Computed values

[transition-state theory on optB88-vdW//r2SCAN+rVV10] a-Al2O3 slab with 7.2 surface OH per nm², reaction O-H* + WCl5 → O-WCl4* + HCl at a full inhibitor layer of aniline (bound by aniline + OH* → C6H6N* + H2O; 4.5 per nm²), less one molecule per cell,, 10 Pa gas pressure, 1.11 nm² cell (remark: not checked against measurements; a surface atom is drawn up, over an unknown barrier; an unconfirmed saddle; one patch of a glass that a learned potential made; the slab has a lower form; with estimated vibrations): log k (base 10, k in s⁻¹) for the surface reaction from the adsorbed state at 400 °C = -0.8
[r2SCAN ΔSCF on r2SCAN+rVV10 geometries] clean TiN(100) surface, surface Ti atom (bonded to H and 5 N; 0.1 Å below the adsorbate-free surface's top heavy atom; one of 2 alike) beside intact adsorbed trisilylamine, surface coverage 0.86 nm⁻² (remark: its lab check passed, but had no case like this; its calibration, in a metal, may not carry over; at best metastable, as a reacted form is lower): Ti 2p3/2 core-level binding energy relative to E_F (calibrated against one experimental peak) = 454.81 eV
[one-shot HSE06 on r2SCAN+rVV10 orbitals and geometries] free-standing HfO2 slab (parent phase: polar orthorhombic Pca21, orientation: (010), cation layers: 8), polar axis ∥ c, adsorbate-free (remark: not checked against measurements; the k-mesh can miss a band edge): ionization energy averaged over both surfaces = 8.18 eV, electron affinity referenced to the mean vacuum level of the two surfaces = 2.69 eV, calculated bandgap energy (counting any surface states) = 5.49 eV
[ωB97M-V//ωB97X-D3(BJ)] the gas-phase dissociative electron attachment e⁻ + MoPhCl5 → MoCl5 + Ph⁻ (remark: not checked against measurements; far from the other functionals): thermochemical onset at 0 K = -0.50 eV
[scalar-relativistic r2SCAN] an isolated pair of neutral He and Ne atoms, lowest electronic state found, relative to the separate atoms (remark: this method missed its lab check on noble gases' repulsion below 80 eV): interaction energy ΔE_int at 0.25 Å = 328.9 eV, interaction energy ΔE_int at 0.3 Å = 218.0 eV, interaction energy ΔE_int at 0.35 Å = 150.9 eV, interaction energy ΔE_int at 0.4 Å = 109.0 eV, interaction energy ΔE_int at 0.45 Å = 82.14 eV, interaction energy ΔE_int at 0.5 Å = 64.49 eV
[r²SCAN] beta-SiC, Ca_Si, defect charge -1, spin magnetic moment 1 μ_B: minimum calcium–carbon separation r_min = 2.22 angstrom, radial force constant of the shortest Ca–C pair = 8.4 eV/Å², calcium–carbon separation for the 2nd through 4th closest neighboring carbon atoms = 2.23 angstrom, radial force constant k_r between Ca and each of the 2nd to 4th closest neighbouring C atoms = 9.3 eV/Å²
[LAK + Landauer transport] Ni at the Σ11 (113)[1-10] symmetric tilt grain boundary in fcc Cu, substituting for Cu, 1.18 solute atoms per nm² (remark: the same calculation in r2SCAN missed its lab check on pure metals' clean boundaries; the solute hardly binds there; the solute's site lies off the boundary plane; may not be converged): solute-induced increase in specific grain boundary resistance = 0.0165 fΩ m², specific resistance (resistance × area) = 0.0835 fΩ m², mean reflection coefficient for electrons = 8.64 %, Landauer conductance per unit area = 1.034 ×10¹⁵ S/m²
[r2SCAN+rVV10] phenol adsorbed on β-Si3N4(0001) with 6.0 NH2 and 6.0 NH per nm², molecular adsorbate, areal density 0.67 nm⁻²: smallest H-acceptor separation among adsorbate-donated O-H···N hydrogen bonds = 1.72 angstrom, maximum adsorption-induced O–H bond length change = 0.045 angstrom, maximum adsorption-induced C–O bond length change = -0.015 angstrom
[r2SCAN on HSE06 geometries] ZnGaInO4 (space group P2/m, monoclinic), Ga_Zn-Zn_Ga pair, Ga and Zn ordered in rows, charge +1, spin 1/2, about C1 symmetry, nucleus: Ga with 4 O at 1.86 to 1.90 Å, part of the defect, 4.17 Å from the atom with the most spin (remark: the isotropic part lacks core polarization; in a test radical the isotropic part was over 25% off the all-electron value): A_iso(⁶⁹Ga) = -2.76 MHz, ⁶⁹Ga anisotropic hyperfine parameter b (A∥ = a + 2b) = 0.17 MHz
[rev-vdW-DF2 on r2SCAN+rVV10 geometries] amorphous MgSiO3, reaction Si-O + NH3 → Si-NH2 + H-O of one molecule with one Si-O bond, at one 1.65 Å bond picked for a low transition state, with the attacked Si bonded to 4 O, and the leaving O to 1 Si and 2 Mg at angles of 93° and 113° to the bond (remark: barely checked against measurements; a learned potential made the glass; other bonds change too; probably about 0.2 eV too low, to judge by coupled cluster on molecules; the search is unsure in glasses with a metal; the highest of 2 saddles; includes the molecule's move from another atom, where it may react more easily): E_act with respect to the molecule's most favorable state next to the bond = 1.76 eV
[r2SCAN on r2SCAN+rVV10 geometries] α-cristobalite SiO2(101) with 4.9 single silanols per nm², O atom (in C3H8AlO2; bonded to H and Al) of the adsorbed product of the step O-AlMe(OiPr)* + H2O → O-Al(OH)(OiPr)* + CH4 (earlier: AlMe2(OiPr) monomer binds at O-H and loses Me as CH4), coverage 0.61 per nm² (remark: the product may have lower forms): ground-state QTAIM charge of O = -1.47 e, q_Bader(O) with the core hole (hole charge included) = -0.96 e, change in adsorbate Bader electron population from the ground state to the core-hole state (overestimates electron transfer) = 0.10
[LDA] Hf0.5Zr0.5O2 (polar orthorhombic Pca2₁) doped with Sc on 12.5% of the cation sublattice and charge-balanced by vacancies on 3.12% of O sites, film orientation (111), biaxial strain 0%, alloy model: one Hf14Zr14Sc4O62 SQS, domain state: single, tensor axes: 1 = long axis, 3 = P direction from the fluorite reference (remark: not checked against measurements; the polar phase is strongly distorted): stiffness matrix element C11 = 353 GPa, stiffness matrix element C22 = 417 GPa, stiffness matrix element C33 = 420 GPa, stiffness matrix element C23 = 143 GPa, stiffness matrix element C13 = 115 GPa, stiffness matrix element C12 = 147 GPa
[r²SCAN] Al (space group Fm-3m, cubic), (110)[001] shear loading, all other σ_ij = 0: Al–Al distance for the most elongated Al–Al neighbor pair under 0% shear strain = 2.820 angstrom, Al–Al distance for the most elongated Al–Al neighbor pair under 1.4% shear strain = 2.834 angstrom, Al–Al distance for the most elongated Al–Al neighbor pair under 3.5% shear strain = 2.857 angstrom, Al–Al distance for the most elongated Al–Al neighbor pair under 7% shear strain = 2.896 angstrom, Al–Al distance for the most elongated Al–Al neighbor pair under 10.5% shear strain = 2.939 angstrom, Al–Al distance for the most elongated Al–Al neighbor pair under 14% shear strain = 2.985 angstrom
[rev-vdW-DF2] Al in place of one Ru atom 4.2 Å below the Ru(0001) surface: Al height above the topmost atoms of the clean surface = -4.21 angstrom, off-center displacement of Al = 0.02 angstrom, Al–Ru NN distance = 2.67 angstrom, atoms-in-molecules (AIM) charge of aluminum = 1.80 e, maximum relaxation distance of any host atom = 0.04 angstrom
[RPBE ΔSCF on r2SCAN+rVV10 geometries] clean RuAl(110) surface, C atom (in C4F3; bonded to 2 C, and to Ru of the surface) of reacted hexafluorobutadiene (split into 3 × F (on Al and Ru) and C4F3 (on Al and Ru)), surface coverage 1.00 nm⁻² (remark: not checked against measurements; other products may be lower): core-level C 1s binding-energy shift (relative to C bonded to 2 C and F in gaseous C4F6, after adding the adsorbate-free surface's work function) = -5.00 eV
[scalar-relativistic PBE0] single gas-phase pair of neutral Ne and Si atoms, lowest-energy electronic solution found, vs. two non-interacting atoms (remark: not checked against measurements): interaction energy ΔE_int at 1.4 Å = 5.039 eV, interaction energy ΔE_int at 1.5 Å = 3.432 eV, interaction energy ΔE_int at 1.6 Å = 2.377 eV, interaction energy ΔE_int at 1.8 Å = 1.168 eV, interaction energy ΔE_int at 2 Å = 0.571 eV, interaction energy ΔE_int at 2.2 Å = 0.269 eV